Q: What does HSEsol give for a (001) slab of tetragonal NbNiGe (I4/mmm) (6.4 Å film) (remark: doubtful: it includes the strain energy of another functional's geometry)?
A: The surface energy γ is 2.29 J/m2.

Q: What does PBEsol give for the (10-10) surface of BaMg2 (P63/mmc) (5.7 Å film)?
A: The surface energy γ is 0.52 J/m2.

Task: estimate the PBEsol result for a (100) slab of orthorhombic BaCaCdAs<sub>2</sub> (Cmc2<sub>1</sub>) (6.6 Å film).
Answer: surface energy γ 0.90 J/m2

Task: estimate the PBEsol+D3(BJ) result for a (101) slab of tetragonal Mg<sub>5</sub>Zn<sub>4</sub>Al<sub>4</sub> (I4/m) (11.3 Å film) (remark: doubtful: it includes the strain energy of another functional's geometry).
Answer: surface energy γ 1.31 J/m2

Task: estimate the r²SCAN+SOC result for a (010) slab of monoclinic NaAuSe<sub>2</sub> (P2<sub>1</sub>/c) (12.5 Å film) (remark: doubtful: it includes the strain energy of another functional's geometry).
Answer: surface energy γ 0.74 J/m2

Task: estimate the PET-OMat-S (machine-learned potential) result for a (010) slab of monoclinic In<sub>2</sub>ZrTe<sub>3</sub> (C2/m) (12.8 Å film).
Answer: surface energy γ 0.40 J/m2

Q: What does vdW-DF2 give for a (11-20) slab of rhombohedral HfTaCN (R-3m) (7.9 Å film) (remark: doubtful: it includes the strain energy of another functional's geometry)?
A: The surface energy γ is 2.60 J/m2.

Q: What does PBEsol give for a (101) slab of tetragonal Ti<sub>5</sub>MnRh<sub>4</sub> (P4/mmm) (11.6 Å film)?
A: The surface energy γ is 2.68 J/m2.

Q: What does LDA give for a (100) slab of tetragonal In<sub>4</sub>GaNAs<sub>4</sub> (I-4) (13.6 Å film) (remark: doubtful: it includes the strain energy of another functional's geometry)?
A: The surface energy γ is 1.01 J/m2.

Q: What does r²SCAN+SOC give for a (110) slab of tetragonal Rh<sub>8</sub>Sn (I4/mmm) (11.5 Å film)?
A: The surface energy γ is 2.50 J/m2.

Task: estimate the PBEsol result for the (110) surface of Ru4Ir4Ni (I4/mmm) (11.3 Å film).
Answer: surface energy γ 3.64 J/m2

Task: estimate the SCAN+rVV10 result for a (100) slab of tetragonal Cd<sub>5</sub>S<sub>2</sub>Se<sub>3</sub> (I-4m2) (6.3 Å film) (remark: doubtful: it includes the strain energy of another functional's geometry).
Answer: surface energy γ 0.51 J/m2

Task: estimate the r²SCAN+rVV10 result for a (110) slab of tetragonal MnCo<sub>4</sub> (I4/m) (3.9 Å film).
Answer: surface energy γ 2.72 J/m2

Q: What does MACE-MPA-0 (machine-learned potential) give for a (001) slab of monoclinic Ca<sub>3</sub>Pd<sub>2</sub>As<sub>4</sub> (C2/m) (16.1 Å film)?
A: The surface energy γ is 0.55 J/m2.

Task: estimate the PBEsol result for a (10-10) slab of hexagonal WRu<sub>5</sub> (P-62m) (16.3 Å film).
Answer: surface energy γ 3.63 J/m2

Q: What does optPBE-vdW give for the (010) surface of Ti3Se4 (C2/m) (8.7 Å film) (remark: doubtful: it includes the strain energy of another functional's geometry)?
A: The surface energy γ is 0.84 J/m2.

Task: estimate the r²SCAN+rVV10 result for the (0001) surface of Co (R-3m) (6.7 Å film) (remark: doubtful: it includes the strain energy of another functional's geometry).
Answer: surface energy γ 2.61 J/m2
As measured, Co (Fm-3m) has a mean surface energy of 2.282 J/m² (high temperature, near melting point).

Q: What does HSE06 give for a (100) slab of orthorhombic ZrRh<sub>2</sub> (Pnma) (5.5 Å film) (remark: doubtful: it includes the strain energy of another functional's geometry)?
A: The surface energy γ is 2.17 J/m2.

Task: estimate the HSE06 result for a (0001) slab of rhombohedral Ta<sub>5</sub>Mo<sub>2</sub> (R-3m) (13.0 Å film) (remark: doubtful: it includes the strain energy of another functional's geometry).
Answer: surface energy γ 3.61 J/m2

Q: What does HSE06 give for a (010) slab of monoclinic Sn<sub>5</sub>Se<sub>4</sub> (P2<sub>1</sub>/c) (11.4 Å film) (remark: doubtful: it includes the strain energy of another functional's geometry)?
A: The surface energy γ is 0.27 J/m2.

Task: estimate the r²SCAN+rVV10 result for a (311) slab of cubic TaW (Fd-3m) (3.9 Å film).
Answer: surface energy γ 3.73 J/m2

Task: estimate the PBEsol+SOC result for a (11-20) slab of hexagonal UAuSn (P6<sub>3</sub>/mmc) (5.0 Å film) (remark: doubtful: the cells may be in different spin or electronic states, so their differences needn't come from the stated change).
Answer: surface energy γ 1.06 J/m2

Q: What does r2SCAN give for a (100) slab of beta-NaFeO2-type magnesium tin nitride (11.8 Å film)?
A: The surface energy γ is 1.78 J/m2.

Q: What does r²SCAN+rVV10 give for a (110) slab of cubic MgScIrNi (F-43m) (4.4 Å film)?
A: The surface energy γ is 1.74 J/m2.

Q: What does PBEsol give for a (100) slab of orthorhombic Ba<sub>2</sub>SrGe<sub>6</sub> (Immm) (4.7 Å film)?
A: The surface energy γ is 0.63 J/m2.

Task: estimate the r²SCAN+SOC result for a (110) slab of tetragonal Pt<sub>3</sub>Pd<sub>2</sub> (I4/mmm) (5.8 Å film).
Answer: surface energy γ 1.96 J/m2

Task: estimate the PBEsol result for the (110) surface of RbK2H2F (I4/mmm) (5.6 Å film).
Answer: surface energy γ 0.15 J/m2

Q: What does PET-MAD-S 1.6 (machine-learned potential) give for a (111) slab of cubic SrTl<sub>3</sub> (Pm-3m) (8.4 Å film)?
A: The surface energy γ is 0.46 J/m2.

Q: What does r2SCAN give for a (010) slab of double perovskite LiLa<sub>2</sub>ReO<sub>6</sub> (11.3 Å film)?
A: The surface energy γ is 1.16 J/m2.

Task: estimate the HSE06 result for a (110) slab of tetragonal Cd<sub>2</sub>OTe (I-42d) (6.1 Å film) (remark: doubtful: it includes the strain energy of another functional's geometry).
Answer: surface energy γ 0.36 J/m2

Q: What does MACE-MPA-0 (machine-learned potential) give for a (101) slab of tetragonal Ba<sub>5</sub>CaMg<sub>4</sub> (P4/mmm) (8.4 Å film)?
A: The surface energy γ is 0.39 J/m2.

Task: estimate the SevenNet-0 (machine-learned potential) result for a (010) slab of orthorhombic Sc<sub>6</sub>IrCo<sub>5</sub> (Cmmm) (6.6 Å film).
Answer: surface energy γ 1.68 J/m2